DFT results

Q: What does r²SCAN+rVV10 give for the (001) surface of ScKSe4 in P4/nbm, no. 125?
A: The ionisation energy is 0.9 eV.